Simulation summary

r2SCAN+U predicts that MgNiP2O7 (C2) has a linear pressure coefficient of E<sub>g</sub> of 31.6 meV/GPa, a computed band gap volume deformation potential of -4.38 eV, a computed derivative of the smallest direct gap with respect to ln V of -4.44 eV, a volume dependence of the magnetic moment, ∂ln m/∂ln V of -0.02 and an incompressibility K of 138 GPa.